At the r²SCAN+rVV10 level, HfCl4 adsorbed on a full inhibitor layer of aniline (bound by aniline → aniline*; 3.3 per nm²), less one molecule per cell, on fluorine-functionalized amorphous HfO$_{2}$ at a coverage of 6.7 F/nm² (simulation cell cross-section 1.19 nm²) (remark: it binds more strongly between the inhibitors; one patch of a glass that a learned potential made; the slab has a lower form) shows a shortest distance from the molecule's Hf to the surface's O of 2.21 Å, a shortest distance from the molecule's Cl to the surface's Hf of 2.57 Å, a shortest distance from the molecule's Hf to the surface's F of 2.01 Å, a height of the precursor's Hf above the undisturbed layer's top heavy atom of -2.7 Å and a net Bader charge of the adsorbed molecule of -0.05 e.